First-principles data

r²SCAN predicts that As_In defect near the interface between HfO$_2$ and In-terminated InAs(001) (3.5 Å into the InAs from interface 2, the lower cation-terminated (001) face of InAs against HfO2, at a site bonded to 4 As) (remark: one site in one model; one charge is only metastable; the same calculation in HSE06 missed its lab check) has a Fermi level position above the InAs VBM where the stable charge state changes between +2 and +1 of 0.30 eV, a Fermi level position above the InAs VBM where the stable charge state changes between +2 and 0 of 0.29 eV and a Fermi level position above the InAs VBM where the stable charge state changes between +1 and 0 of 0.27 eV.